Computed values

| Formula | Symmetry | Functional | Computed E_gap [eV] |
|---|---|---|---|
| rhombohedral ordered AlIn0.5Ga0.5S3 | R3 | LDA | 1.70 |